Calculated properties

Within RPBE//r2SCAN+rVV10, the removal of one surface atom as CoO(g) on initially bare CoSi2(111), ending in a Si-Co-Si trilayer, after adsorbing 8.2 O per nm² (1.10 nm² cell) (remark: not checked against measurements; a rebuilt layer, which a real surface needn't reach; an upper bound) is found to have a ΔE_rem (minimum over sites found, any ligands supplied by the surface) of 6.89 eV.